DFT results

1. TaPt (Cmcm): r2SCAN mean atomic volume 16.6 Å3/atom